Computed values

formula, symmetry, system, functional, total energy with respect to the R3m structure [meV per atom]
2H-silicon carbide, P63mc, from an initial WZ structure, GGA-PBEsol, 2.84